First-principles data

[HSE06 hybrid DFT] tavorite NiLiSO4F, neutral vacancy on the oxygen sublattice (site 2 of 4), supercell of 32 atoms: mean outward shift of the defect site's first shell of neighbours = 0.009 Å, largest shift of a host atom = 0.818 Å
[r2SCAN meta-GGA] Zn3Au2Sc2 [C2/m], neutral scandium on the zinc site (6-fold site), supercell of 28 atoms: mean outward shift of the defect site's first shell of neighbours = 0.059 Å, largest shift of a host atom = 0.135 Å
[r2SCAN meta-GGA] Al2Cu3Ni3 [R3m], neutral vacancy on the aluminum sublattice (8-fold site), supercell of 32 atoms: mean outward shift of the defect site's first shell of neighbours = -0.272 Å, largest shift of a host atom = 2.245 Å
[r2SCAN+D3(BJ)] Pt5S2Se3Te5 [P3m1], neutral vacancy on the selenium sublattice (site 2 of 3), supercell of 60 atoms: mean outward shift of the defect site's first shell of neighbours = 0.064 Å, largest shift of a host atom = 0.137 Å
[DFT (PBEsol)] CoScH3 [Cmcm], neutral vacancy on the hydrogen sublattice (4-fold site), supercell of 40 atoms: mean outward shift of the defect site's first shell of neighbours = 0.011 Å, largest shift of a host atom = 0.090 Å
[r2SCAN meta-GGA] ordered Hf0.25Zr0.75 [Pmm2], neutral zirconium on the hafnium site, supercell of 32 atoms: mean outward shift of the defect site's first shell of neighbours = 0.011 Å, largest shift of a host atom = 0.013 Å
[r2SCAN meta-GGA] AlGaZnSe3Te [P1], neutral vacancy on the selenium sublattice (site 1 of 3), supercell of 35 atoms: mean outward shift of the defect site's first shell of neighbours = -0.110 Å, largest shift of a host atom = 0.700 Å
[r2SCAN meta-GGA] Mo3Ta3Hf2C8 [P1], neutral tantalum on the hafnium site (site 1 of 2), supercell of 32 atoms: mean outward shift of the defect site's first shell of neighbours = -0.047 Å